r2SCAN+rVV10 run on isolated Au atom adsorbed at the B-type ledge of Al(111) (triangular microfacet geometry) finished: distance to the nearest Al atom at the step's foot = 2.48 Å, magnitude of the Hirshfeld-partitioned spin moment at the step foot = 0.00 μB